Calculated properties

| Compound | System | Method | Valence band maximum below the vacuum level [eV] |
|---|---|---|---|
| GaSe | nanosheet | HSE06@PBE | 6.32 |
| MgP2S6Sn | nanosheet | PBEsol | 5.82 |